DFT results

We ran r2SCAN+D4 on gamma-InSe [R3m, no. 160] and found that its volume per atom is 29.8 Å³ per atom.